Computed values

NaBa4B10O18ClF2 (space group P21/c) by DFT-r2SCAN → crystal density 3.91 g/cm3, energy relative to competing phases -2 meV/atom, cohesive energy E_c 6.40 eV per atom